Simulation summary

## AgInMg2S4 (space group Pmn2_1), temperature: 300
DFT-r2SCAN results
lattice thermal conductivity in its best direction at 300 K by the Boltzmann equation in r2SCAN: 2.96 W/(m K)
mean lattice thermal conductivity with one isotope of each element at 300 K by the Boltzmann equation in r2SCAN: 2.49 W/(m K)
share of the heat-carrying phonons' scattering that is by four-phonon collisions at 300 K by the Boltzmann equation in r2SCAN: 21.1 %
free path beyond which half of the heat is carried at 300 K by the Boltzmann equation in r2SCAN: 78.7 nm
lattice thermal conductivity along a at 300 K by the Boltzmann equation in r2SCAN: 2.96 W/(m K)
lattice thermal conductivity along b at 300 K by the Boltzmann equation in r2SCAN: 2.01 W/(m K)

## CaMgP2Sr (space group Cmc2_1)
r²SCAN+rVV10 results
lattice thermal conductivity in its best direction at 300 K by the Boltzmann equation in r2SCAN: 4.48 W/(m K)

## Pt2SSe (space group P-4m2)
DFT-r2SCAN results
lattice thermal conductivity in its best direction at 300 K by the Boltzmann equation in r2SCAN: 51.55 W/(m K)

## Ag3Pd6Te (space group C2/m), temperature: 300
DFT-r2SCAN results
remark: without scattering by electrons; metallic, and in good metals electrons carry most of the heat; the lattice part leaves out scattering by electrons, so may be too high
lattice thermal conductivity in its best direction at 300 K by the Boltzmann equation in r2SCAN: 1.61 W/(m K)
mean lattice thermal conductivity with one isotope of each element at 300 K by the Boltzmann equation in r2SCAN: 1.36 W/(m K)
lattice thermal conductivity along a at 300 K by the Boltzmann equation in r2SCAN: 1.57 W/(m K)
lattice thermal conductivity along b at 300 K by the Boltzmann equation in r2SCAN: 1.16 W/(m K)
lattice thermal conductivity along c at 300 K by the Boltzmann equation in r2SCAN: 1.33 W/(m K)